Within r2SCAN, an intrinsic stacking fault (ISF) on the (111) plane of random zincblende Cd0.25Zn0.75Te (without segregation) (remark: this method missed its lab check) is found to have a fault energy of 17.7 mJ/m².
Within PBEsol on r2SCAN geometries, the I1 stacking fault on (0001) in Ru [P63/mmc] (remark: not checked against measurements) is found to have a fault energy of 348 mJ/m².